bare β-Si3N4(0001), C atom (bonded to 3 H and Si; C-Si 1.85 Å; one of 5 alike) of intact adsorbed SiMe3(NHSiMe3), coverage 0.67 per nm² | r²SCAN+rVV10 (remark: the surface is metastable, as it has a lower form; at best metastable, as a reacted form is lower) | carbon–hydrogen bond length 1.09 angstrom | height above the topmost non-hydrogen atom of the adsorbate-free surface 3.2 angstrom